gaseous CoI(CO)3⁺, doublet, cation of: tricarbonyliodocobalt
functional: ωB97X-D3(BJ)
remark: a ground state's spin is unsure
maximum C-Co-I angle: 180 deg